## Sr<sub>2</sub>BiNbO<sub>6</sub> (strontium bismuth niobium oxide) [P4/mmm, no. 123]
DFT-PBEsol results
lowest optical-branch frequency at the BZ center (negative for an imaginary mode): -209.7 cm^-1

## BaPbZr2O6 [Pmm2]
DFT-PBEsol results
lowest optical-branch frequency at the BZ center (negative for an imaginary mode): 45.32 cm^-1
⟨ε<sub>∞</sub>⟩: 5.474
orientationally averaged refractive index in the long-wavelength limit: 2.340

## hcp magnesium, under biaxial strain of +2% in the (0001) plane, other dimensions fixed
EAM (force field) results
lowest optical-branch frequency at the BZ center (negative for an imaginary mode): 152.0 cm^-1

## calcite-type gallium borate
DFT (r2SCAN) results
lowest optical-branch frequency at the BZ center (negative for an imaginary mode): 222.7 cm^-1

## TiRuIrAl intermetallic [P4mm, no. 99], under biaxial strain of +3.6% in the (110) plane, other dimensions fixed
MACE-MPA-0 (machine-learned potential) results
lowest optical-branch frequency at the BZ center (negative for an imaginary mode): 99.77 cm^-1

## Zn<sub>4</sub>SnSiO<sub>8</sub> [I-4, no. 82]
rigid-ion Morse (force field) results
lowest optical-branch frequency at the BZ center (negative for an imaginary mode): 95.28 cm^-1

## Ge<sub>3</sub>Si [C2/m, no. 12], under biaxial strain of -3% in the (001) plane, other dimensions fixed
GFN1-xTB (tight binding) results
lowest optical-branch frequency at the BZ center (negative for an imaginary mode): 38.73 cm^-1

## ZrPI, two-dimensional crystal, strained +2% along both in-plane axes
PET-MAD-S 1.6 (machine-learned potential) results
lowest optical-branch frequency at the BZ center (negative for an imaginary mode): 80.36 cm^-1

## silver selenide [Fm-3m, no. 225], (001) biaxial strain, ε = +2.4%
PET-OMAD-S (machine-learned potential) results
lowest optical-branch frequency at the BZ center (negative for an imaginary mode): 63.10 cm^-1

## α-Zr [P63/mmc], +2.25% shear strain between [0001] and [1-100]
CHGNet 0.3.0 (machine-learned potential) results
lowest optical-branch frequency at the BZ center (negative for an imaginary mode): 43.30 cm^-1

## wurtzite CuCl [P63mc], +1% biaxial strain in the (0001) plane
GFN1-xTB (tight binding) results
lowest optical-branch frequency at the BZ center (negative for an imaginary mode): 50.27 cm^-1

## paraguanajuatite (bismuth(III) selenide)
GFN1-xTB (tight binding) results
lowest optical-branch frequency at the BZ center (negative for an imaginary mode): 46.17 cm^-1

## 2H-silver cobalt oxide [P6<sub>3</sub>/mmc, no. 194]
PET-OMat-S (machine-learned potential) results
lowest optical-branch frequency at the BZ center (negative for an imaginary mode): 42.02 cm^-1

## Ni<sub>3</sub>Pd intermetallic [Pmmn, no. 59]
MEAM (force field) results
lowest optical-branch frequency at the BZ center (negative for an imaginary mode): 128.1 cm^-1

## Sc3YBN5 [R3m]
DFT-PBE results
lowest optical-branch frequency at the BZ center (negative for an imaginary mode): -529.1 cm^-1

## Cd<sub>5</sub>PbSe<sub>6</sub> (cadmium lead selenide) [P-3m1, no. 164]
PET-OMAD-S (machine-learned potential) results
lowest optical-branch frequency at the BZ center (negative for an imaginary mode): 28.70 cm^-1

## SiGe [P3m1, no. 156], (0001) biaxial strain, ε = +1.6%
GFN1-xTB (tight binding) results
lowest optical-branch frequency at the BZ center (negative for an imaginary mode): 48.65 cm^-1

## L12 AgAu<sub>3</sub>
PET-OMat-S (machine-learned potential) results
lowest optical-branch frequency at the BZ center (negative for an imaginary mode): 77.88 cm^-1

## CdPbSSe [R3m, no. 160]
PET-MAD-S 1.6 (machine-learned potential) results
lowest optical-branch frequency at the BZ center (negative for an imaginary mode): 57.30 cm^-1

## SnGe2SiO8 [C2/m]
rigid-ion Morse (force field) results
lowest optical-branch frequency at the BZ center (negative for an imaginary mode): 144.2 cm^-1

## HfZrS<sub>4</sub> (hafnium zirconium sulfide) [P2<sub>1</sub>/m, no. 11]
DFT-PBEsol results
lowest optical-branch frequency at the BZ center (negative for an imaginary mode): 55.21 cm^-1

## Ge<sub>3</sub>Si<sub>5</sub> [Amm2, no. 38], (001) biaxial strain, ε = +1.5%
GFN1-xTB (tight binding) results
lowest optical-branch frequency at the BZ center (negative for an imaginary mode): 67.99 cm^-1

## Ge<sub>3</sub>Sn [P2/m, no. 10]
DFT (r2SCAN) results
lowest optical-branch frequency at the BZ center (negative for an imaginary mode): 41.43 cm^-1

## Sc8InGaAl2N12 [P-1], (001) in-plane biaxial strain of -4.5%, no out-of-plane cell relaxation
DFT (r2SCAN) results
lowest optical-branch frequency at the BZ center (negative for an imaginary mode): 156.8 cm^-1